When a Ga atom (neighbours O at 1.85, 1.86, 1.87 and 1.92 Å; nearest metal Zn at 2.81 Å; 4.06 Å from the defect) at an O vacancy with one H 4.3 Å away (charge 0; as H on metal; the missing O was bonded to 2 In and 2 Zn; the metals nearest to the vacant site are Zn at 1.9 Å, In at 2.1 Å, Zn at 2.2 Å, Zn at 2.6 Å and Zn at 3.2 Å) in amorphous indium gallium zinc oxide with an atomic ratio of In:Ga:Zn = 1:1:2 is calculated with HSE06 on r²SCAN geometries (remark: not checked against measurements; a learned potential made the glass; it may ionize in a larger cell; this method's Ga and In couplings were 30 to 70% too small in two measured radicals; the isotropic part lacks core polarization; this form is never the stable one in HSE06), the ⁶⁹Ga Fermi-contact hyperfine constant is 117 MHz, the smallest-magnitude principal component of the ⁶⁹Ga HFC tensor is 114 MHz, the intermediate-magnitude principal value of the ⁶⁹Ga hyperfine tensor is 114 MHz and the principal ⁶⁹Ga hyperfine coupling constant of largest magnitude is 125 MHz.